DFT results

DFT-r2SCAN run on Mg3SSe2 (space group P3m1), (11-20) surface, 4.1 Å film finished: surface formation energy = 0.48 J/m2